First-principles data

KCuHfSe$_3$ [No. 11] was studied in r2SCAN meta-GGA, where its bulk modulus equals 33 GPa.
The (010) surface of La5ThAlGe5 [P21/m] was studied in DFT (PBEsol), where its surface energy equals 0.9 J/m2.
Within r²SCAN+rVV10, Sr$_{24}$AgSi$_7$O$_8$ [No. 6] is found to have a net moment of 0.0 μB/atom.
Within r2SCAN meta-GGA, SrCaMgSi$_2$O$_7$ [No. 35] is found to have a shear modulus of 43 GPa and a Young's modulus of 113 GPa.
a (10-11)-oriented Zr$_4$W$_3$Mo$_3$Re$_2$ surface [No. 166] was studied in r2SCAN meta-GGA, where its surface energy equals 3.0 J/m2.
a (110)-oriented LiAlGeO$_4$ surface [No. 91] was studied in r2SCAN meta-GGA, where its surface energy equals 1.3 J/m2.
In$_2$Sn$_2$O$_7$ [No. 227] was studied in r2SCAN meta-GGA, where its net moment equals 0.0 μB/atom.
Within DFT (PBEsol), Y$_2$TeSe [No. 160] is found to have a shear modulus of 43 GPa and a Young's modulus of 109 GPa.
a (111)-oriented BaLa$_2$Fe$_2$O$_7$ surface [No. 136] was studied in r²SCAN+U, where its surface energy equals 1.1 J/m2.
Within r2SCAN meta-GGA, Zr$_2$SbO$_3$ [No. 129] is found to have a volume of 14 Å³/atom.
MgPtO$_2$(OH)$_2$ [No. 176] was studied in r2SCAN meta-GGA, where its density equals 4.98 g/cm³, its energy above competing phases equals 72 meV/atom and its cohesive energy equals 4.30 eV/atom.
Within r²SCANh, Ni$_2$Zn$_{14}$Si$_{17}$P$_{31}$ [No. 3] is found to have a volume of 19 Å³/atom.
The (010) surface of CsRbPdGe2 [P-1] was studied in r²SCAN+rVV10, where its surface energy equals 0.3 J/m2.
CdSnO3 [R3c] was studied in r2SCAN meta-GGA, where its density equals 7.48 g/cm³, its energy above competing phases equals 17 meV/atom and its cohesive energy equals 4.20 eV/atom. As measured, CdSnO3 (perovskite type, Pnma) has a density of 7.615 g/cm³ (X-ray cell volume).
Within r²SCAN+rVV10, Pd$_2$Ta$_5$Mo$_2$N$_6$ [No. 160] (non-spin-polarized) is found to have an energy of formation of -0.9 eV/atom.
SrBi$_4$ZnO$_{12}$ [No. 11] was studied in r²SCAN+rVV10, where its net moment equals 0.0 μB/atom.